Computed values

compound  symmetry  functional  B0 [GPa]
Pd4BiSb12  Im-3  r²SCAN  79
GdAlSi  No. 109  GGA-PBE  83
EuPd  Cmcm  r²SCAN  55
GdWB₄  No. 191  r²SCAN  237
NaEuW2O6  Imm2  r²SCAN  181
monoclinic cerium niobate  -  r²SCAN  117
ScPdBe  No. 62  r²SCAN  118
UCo3  Pm-3m  r²SCAN  180
YAg₃  No. 139  r²SCAN  84
Pd₂As  No. 36  r²SCAN  126
ZrCu₂P₂  No. 164  r²SCAN  138
NiCuZn3Sb3  P3m1  r²SCAN  78